formula, space group, case, method, remark, limiting band-offset barrier for carriers from GaAs at the most stable face (HSE06) [eV]
SmHfTaO6, P212121, "(201) surface, against: GaAs", "band alignment (HSE06, as a correction to r2SCAN)", about 0.4 eV less on a face of like energy, 2.04